Calculated properties

Crystal & Symmetry & Case & Functional & Remark & Result & measured \\
\hline
CsMo$_3$Cl$_7$ & #163 & - & r2SCAN+rVV10 & - & bulk modulus K 17 GPa & - \\
VNi$_2$Ir(111) surface & #123 & spin-unpolarized & PBEsol & - & WF 5.29 eV & - \\
MnPd2Al4 & R-3m & - & r²SCAN & - & magnetization M 0.00 μB/atom & - \\
Sr$_2$V$_3$O$_9$ & #9 & - & r²SCAN & - & E$_{form}$ -2.95 eV/atom & - \\
VMnCoGa & #216 & spin-unpolarized & r²SCAN & - & E$_{form}$ -0.19 eV/atom & - \\
NaCd$_4$As$_3$(10-17) surface & #166 & - & r²SCAN & perhaps lowered by a distortion & specific surface energy 0.43 J/m² & - \\
SZO & #62 & spin-unpolarized & r2SCAN+rVV10 & - & volumetric mass density 5.47 g/cm^3; atomization energy per atom 6.95 eV/atom & SrZrO3 (Pnma): density 5.48 g/cm³ \\
iridarsenite (iridium diarsenide) & - & (100) surface plane & the study of adsorption in HSE06+D4 (starting from r2SCAN's structures) & - & H adsorption energy (HSE06+D4) -0.51 eV & - \\